Computed values

ordered LaNi4Al0.5Ga0.5 (space group P-6m2) was studied in GGA-PBE (remark: doubtful: it includes the strain energy of another functional's geometry), where its energy of mixing from LaNi4Al and LaNi4Ga in the P-6m2 structure equals -0.055 meV/atom.